formula	symmetry	functional	result
C₁₀H₁₃ClN₄O₅S₂	P1̄, No. 2	r2SCAN+rVV10	calculated lowest direct bandgap 3.46 eV
C₂₁H₁₃NOS₂	P1̄, No. 2	HSE06	calculated lowest direct bandgap 2.03 eV; calculated energy gap including spin-orbit interaction 2.03 eV
Na₂VAs₂	Ibam, No. 72	HSE06	calculated lowest direct bandgap 0.97 eV
Rb5SbO4Br2	Amm2	HSE06	calculated lowest direct bandgap 3.96 eV; calculated energy gap including spin-orbit interaction 3.83 eV; calculated SOC-corrected minimum direct gap 3.89 eV
FrMgP	P4/nmm, No. 129	HSE06	calculated lowest direct bandgap 1.90 eV; calculated energy gap including spin-orbit interaction 1.83 eV; calculated SOC-corrected minimum direct gap 1.83 eV
KAgTeBr₆	P312, No. 149	HSE06	calculated lowest direct bandgap 2.89 eV; calculated energy gap including spin-orbit interaction 2.56 eV; calculated SOC-corrected minimum direct gap 2.56 eV
ScInCl6	C2	HSE06	calculated lowest direct bandgap 4.86 eV; calculated energy gap including spin-orbit interaction 4.83 eV
Sr2FeScO5	Cmc21	HSE06	calculated lowest direct bandgap 4.21 eV
C₁₂N₂Br₂F₈	P2₁/c, No. 14	HSE06	calculated lowest direct bandgap 2.90 eV; calculated energy gap including spin-orbit interaction 2.83 eV
Sr6Sb3P	P21/c	HSE06	calculated lowest direct bandgap 1.41 eV; calculated energy gap including spin-orbit interaction 1.34 eV; calculated SOC-corrected minimum direct gap 1.34 eV
AgPb5Cl12	C2/m	HSE06	calculated lowest direct bandgap 1.51 eV; calculated energy gap including spin-orbit interaction 1.49 eV
Co₉Se₈	Fm3̄m, No. 225	HSE06	calculated lowest direct bandgap 0.30 eV
Sr2AgN	R-3m	r2SCAN+rVV10	calculated lowest direct bandgap 0.83 eV
C₁₄H₁₀Cl₂N₂O	P1̄, No. 2	r2SCAN+rVV10	calculated lowest direct bandgap 2.87 eV
CsGaAl₂Cl₈	R3̄, No. 148	HSE06	calculated lowest direct bandgap 5.43 eV; calculated energy gap including spin-orbit interaction 5.41 eV
Mg2SnO4	P4122	HSE06	calculated lowest direct bandgap 4.85 eV; calculated energy gap including spin-orbit interaction 4.75 eV; calculated SOC-corrected minimum direct gap 4.85 eV